First-principles data

DFT (r2SCAN) run on PbPtF6 [R-3] finished: ε_∞ (r2SCAN) = 3.47
DFT (r2SCAN) run on Al3 As1 Br2 Li3 Sb1 Te2 [No. 25] finished: ε_∞ (r2SCAN) = 5.39
DFT (r2SCAN) run on Ba1 Ca1 Mg1 O8 Si2 Sr1 [No. 156] finished: ε_∞ (r2SCAN) = 3.16
DFT (r2SCAN) run on Ge3 O8 Si1 [No. 65] finished: ε_∞ (r2SCAN) = 3.80
DFT (r2SCAN) run on S1 Te1 W1 [No. 36] finished: ε_∞ (r2SCAN) = 13.10
DFT (r2SCAN) run on As1 Ga1 S4 [No. 82] finished: ε_∞ (r2SCAN) = 5.66
DFT (r2SCAN) run on PX-phase PbTiO3 finished: ε_∞ (r2SCAN) = 5.31 [measured: PbTiO3 (P4mm): electronic permittivity = 6.25]
DFT (r2SCAN) run on Bi1 Li1 S2 [No. 227] finished: ε_∞ (r2SCAN) = 8.62